Computed values

PBE run on bcc tantalum, (001) in-plane biaxial strain of +1% finished: resistivity times mean free path, ρλ (in the basal plane) = 4.423 10⁻¹⁶ Ω m², resistivity times mean free path, ρλ (along c) = 4.162 10⁻¹⁶ Ω m², energy relative to the unstrained cell = 2.150 meV/atom, mean in-plane stress, positive in tension = 2.019 GPa
r2SCAN run on WMoCAl [#156] finished: resistivity times mean free path, ρλ (in the basal plane) = 9.095 10⁻¹⁶ Ω m², resistivity times mean free path, ρλ (along c) = 22.40 10⁻¹⁶ Ω m²
PBEsol run on PdTe2 [P-3m1] finished: resistivity times mean free path, ρλ (in the basal plane) = 12.01 10⁻¹⁶ Ω m², resistivity times mean free path, ρλ (along c) = 13.57 10⁻¹⁶ Ω m²
r2SCAN run on gamma-CuTi finished: resistivity times mean free path, ρλ (in the basal plane) = 9.780 10⁻¹⁶ Ω m², resistivity times mean free path, ρλ (along c) = 16.00 10⁻¹⁶ Ω m²
PBE run on NaTl-type lithium aluminide, (001) in-plane biaxial strain of -1% finished: resistivity times mean free path, ρλ (in the basal plane) = 37.26 10⁻¹⁶ Ω m², resistivity times mean free path, ρλ (along c) = 28.57 10⁻¹⁶ Ω m², energy relative to the unstrained cell = 0.545 meV/atom, mean in-plane stress, positive in tension = -0.601 GPa
PBEsol run on Hf2Au intermetallic [#139] finished: resistivity times mean free path, ρλ (in the basal plane) = 18.88 10⁻¹⁶ Ω m², resistivity times mean free path, ρλ (along c) = 21.36 10⁻¹⁶ Ω m²
r2SCAN run on niobium tantalum nitride (NbTaN2) [#164], lattice parameters set to HfTaN2 values finished: resistivity times mean free path, ρλ (in the basal plane) = 14.90 10⁻¹⁶ Ω m², resistivity times mean free path, ρλ (along c) = 21.36 10⁻¹⁶ Ω m²
r2SCAN run on Ta2Mo3 intermetallic [#166] finished: resistivity times mean free path, ρλ (in the basal plane) = 9.184 10⁻¹⁶ Ω m², resistivity times mean free path, ρλ (along c) = 11.27 10⁻¹⁶ Ω m², Poisson's ratio (Hill average) = 0.317, longitudinal speed of sound in a polycrystal = 5.421 km/s, transverse speed of sound in a polycrystal = 2.808 km/s, elastic Debye temperature = 367.7 K
PBEsol run on AlB2-type scandium diboride [#191] finished: resistivity times mean free path, ρλ (in the basal plane) = 9.065 10⁻¹⁶ Ω m², resistivity times mean free path, ρλ (along c) = 10.87 10⁻¹⁶ Ω m²
rev-vdW-DF2 run on body-centered cubic lithium, (001) in-plane biaxial strain of -0.8% finished: resistivity times mean free path, ρλ (in the basal plane) = 9.482 10⁻¹⁶ Ω m², resistivity times mean free path, ρλ (along c) = 9.477 10⁻¹⁶ Ω m², energy relative to the unstrained cell = -0.098 meV/atom, mean in-plane stress, positive in tension = 0.047 GPa
PBEsol run on titanium niobium nitride (TiNbN2) [#187], lattice parameters set to TiMoN2 values finished: resistivity times mean free path, ρλ (in the basal plane) = 9.751 10⁻¹⁶ Ω m², resistivity times mean free path, ρλ (along c) = 19.78 10⁻¹⁶ Ω m²
PBEsol run on hcp silver, (0001) in-plane biaxial strain of +1% finished: resistivity times mean free path, ρλ (in the basal plane) = 8.155 10⁻¹⁶ Ω m², resistivity times mean free path, ρλ (along c) = 8.650 10⁻¹⁶ Ω m², mean in-plane stress, positive in tension = 1.871 GPa
PBEsol run on hcp Cd [P63/mmc] finished: resistivity times mean free path, ρλ (in the basal plane) = 12.43 10⁻¹⁶ Ω m², resistivity times mean free path, ρλ (along c) = 10.67 10⁻¹⁶ Ω m²
PBEsol run on tetragonal lanthanum dicarbide finished: resistivity times mean free path, ρλ (in the basal plane) = 13.96 10⁻¹⁶ Ω m², resistivity times mean free path, ρλ (along c) = 9.712 10⁻¹⁶ Ω m²
r2SCAN run on titanium niobium carbide (TiNbC) [#160] finished: resistivity times mean free path, ρλ (in the basal plane) = 11.65 10⁻¹⁶ Ω m², resistivity times mean free path, ρλ (along c) = 8.275 10⁻¹⁶ Ω m²
r2SCAN run on Nb3CN2 [#139] finished: resistivity times mean free path, ρλ (in the basal plane) = 4.905 10⁻¹⁶ Ω m², resistivity times mean free path, ρλ (along c) = 13.45 10⁻¹⁶ Ω m², Poisson's ratio (Hill average) = 0.258, longitudinal speed of sound in a polycrystal = 7.986 km/s, transverse speed of sound in a polycrystal = 4.559 km/s, elastic Debye temperature = 678.9 K
PBEsol run on MoRuRhAl intermetallic [#99], lattice parameters set to NbRuRhAl values finished: resistivity times mean free path, ρλ (in the basal plane) = 8.051 10⁻¹⁶ Ω m², resistivity times mean free path, ρλ (along c) = 11.19 10⁻¹⁶ Ω m²
RPBE run on copper (Cu), (001) plane strained biaxially by +2.25%, remaining dimensions unchanged finished: resistivity times mean free path, ρλ (in the basal plane) = 7.110 10⁻¹⁶ Ω m², resistivity times mean free path, ρλ (along c) = 7.175 10⁻¹⁶ Ω m², energy relative to the unstrained cell = 9.524 meV/atom, mean in-plane stress, positive in tension = 4.925 GPa
LDA run on B2 cobalt aluminide [#221], (001) in-plane biaxial strain of +1.6% finished: resistivity times mean free path, ρλ (in the basal plane) = 14.81 10⁻¹⁶ Ω m², resistivity times mean free path, ρλ (along c) = 18.95 10⁻¹⁶ Ω m²
PBE run on L10 CuAu [#123] finished: resistivity times mean free path, ρλ (in the basal plane) = 7.763 10⁻¹⁶ Ω m², resistivity times mean free path, ρλ (along c) = 9.097 10⁻¹⁶ Ω m²
r2SCAN run on WMoCSi [P3m1] finished: resistivity times mean free path, ρλ (in the basal plane) = 20.76 10⁻¹⁶ Ω m², resistivity times mean free path, ρλ (along c) = 11.25 10⁻¹⁶ Ω m²
r2SCAN run on AlB2-type vanadium diboride [#191] finished: resistivity times mean free path, ρλ (in the basal plane) = 7.960 10⁻¹⁶ Ω m², resistivity times mean free path, ρλ (along c) = 6.104 10⁻¹⁶ Ω m²
r2SCAN run on Au [Fm-3m], -2% biaxial strain in the (001) plane finished: resistivity times mean free path, ρλ (in the basal plane) = 8.505 10⁻¹⁶ Ω m², resistivity times mean free path, ρλ (along c) = 8.274 10⁻¹⁶ Ω m², mean in-plane stress, positive in tension = -1.914 GPa
PBE run on CsCl-type ruthenium aluminide, (111) in-plane biaxial strain of -0.75% finished: resistivity times mean free path, ρλ (in the basal plane) = 5.536 10⁻¹⁶ Ω m², resistivity times mean free path, ρλ (along c) = 5.660 10⁻¹⁶ Ω m², energy relative to the unstrained cell = 2.061 meV/atom, mean in-plane stress, positive in tension = -3.212 GPa